Calculated properties

| Crystal | Space group | Case | lab value | Method | Remark | Result |
|---|---|---|---|---|---|---|
| Y3CuAl3Si2(10-10) slab | P-62m | d_slab = 17.8 Å | - | PBEsol | - | work function Φ 2.98 eV |
| Ag3Al5(110) slab | P4/mmm | d_slab = 8.1 Å | - | PBEsol | doubtful | mean density of states in a window of roughly ±0.2 eV centred on EF 0.449 states/eV per atom |
| La4CoPd | P2/m | - | - | PBEsol | - | D_calc 6.898 g/cm^3; nearest-neighbor distance averaged over all atoms 2.736 Å; average distance d_avg from Pd to the 6 nearest atoms 2.920 Å; average distance d_avg from Co to the 6 nearest atoms 2.750 Å |
| Cs2OsCl5Br | I4mm | - | - | SevenNet-l3i5 (machine-learned potential) | without LO-TO splitting | maximum zone-center phonon frequency (no LO-TO splitting) 299 cm^-1 |
| CsRbCdPb | Ama2 | - | - | PBEsol | doubtful | hole effective mass (harmonic mean over directions) 1.180 m₀ |
| HfTiN | P3m1 | substitutional O on the N site, substituted fraction x = 1/9 | - | r²SCAN+D3(BJ)-ATM | - | energy of substitution -1.61 eV |
| MnPd2Au3Ni6 | Pmm2 | - | - | PBEsol | - | average distance d_avg from Au to the 12 nearest atoms 2.676 Å |
| MnIr2Al4(0001) slab | R-3m | d_slab = 13.4 Å | - | PBEsol | - | mean density of states in a window of roughly ±0.2 eV centred on EF 0.493 states/eV per atom; spin polarization ratio near the Fermi energy -43.52 %; maximum atom-resolved spin moment 3.034 μB |
| Ca4LaY3Ir4Zn4 | C2 | - | - | SevenNet-l3i5 (machine-learned potential) | - | GH 20.79 GPa; Hill Young's modulus EH 56.26 GPa; highest Γ-point phonon frequency of the simulation cell 202.5 cm^-1; excess enthalpy over a mechanical mixture of Amm2 CaLaIrZn and Amm2 CaYIrZn 0.533 meV/atom; polycrystalline Poisson's ratio ν (Hill average) 0.353; vL (polycrystal) 3.626 km s⁻¹ |
| Nb5WMn4 | P4/mmm | (101) surface, 12.0 Å film | - | PBEsol | - | work function Φ 4.18 eV |
| BaAg3Sn | I4mm | substitutional Cd on the Ag site (5-fold site), substituted fraction x = 1/15 | - | r²SCAN | - | length of lattice vector a 5.021 Å; cell parameter along the c axis 10.45 Å; doped-site bond distance d_avg, averaged over the 5 nearest neighbours 2.862 Å; ΔV_atom/V_atom 0.865 % |
| Ti5Pd | P4/mmm | - | - | PBEsol | without LO-TO splitting | maximum zone-center phonon frequency (no LO-TO splitting) 269 cm^-1 |
| Sc3Ir2Sn(101) slab | P4/mmm | d_slab = 9.0 Å | - | r²SCAN | - | theoretical band gap 0.00 eV |
| 1T-TiS2 | P-3m1 | - | optical gap = 0.7 eV (C6 (CdI2 type), 298 K, near-stoichiometric, slightly Ti-rich) | PBE0 | - | theoretical largest Eg near the Fermi energy 1.239 eV; theoretical energy separation between the highest filled and lowest empty states 1.239 eV |
| CoFCl | P21/m | sheet, 2 layers | - | r²SCAN+rVV10 | - | IP 6.59 eV |
| ordered Ta0.75Nb0.25Mo | P4/mmm | substitutional Ti on the Ta site (site 3 of 3), substituted fraction x = 1/12 | - | r²SCAN | - | mean density of states in a window of roughly ±0.4 eV centred on EF 0.779 states/eV per atom |
| LaMnRuC2 | I-4m2 | neutral Ru vacancy, 25-atom cell | - | PBEsol | - | spin polarization ratio near the Fermi energy -20.04 %; total magnetic moment per cell 4.306 μB; maximum atom-resolved spin moment 1.836 μB |
| PtS | P42/m | substitutional Hf on the Pt site (site 1 of 3), substituted fraction x = 1/16 | - | PBEsol | - | energy of substitution -1.54 eV |
| β-BaV2P4O14 | - | substitutional Sn on the vanadium site, substituted fraction x = 1/4 | - | BEEF-vdW | - | total magnetic moment per cell 6.999 μB; maximum atom-resolved spin moment 2.150 μB |
| ordered NbW0.5Mo0.5 | P4/mmm | neutral Mo-on-Nb antisite defect, 32 atoms per supercell, pure elements as reference | - | PET-OMat-S (machine-learned potential) | - | ΔEf -0.05 eV |
| HfZrRuCo(110) slab | F-43m | d_slab = 4.5 Å | - | r²SCAN | - | E_surf 2.06 J/m2 |
| Cd6SSe5 | P31m | - | - | HSE06 | - | atomic volume 28.4 Å³ per atom |
| YB2C | Pbam | substitutional P on the B site (next to 1 B and 2 C), substituted fraction x = 1/16 | - | BEEF-vdW | doubtful: it includes the strain energy of another functional's geometry | energy of substitution 1.45 eV |
| CaScSe2(110) slab | P4/mmm | d_slab = 5.6 Å | - | r²SCAN | - | E_surf 0.44 J/m2 |